Within hybrid DFT (HSE06), Sc₅C₂Br₉ (P1̄, #2) is found to have a calculated Eg of 1.9 eV.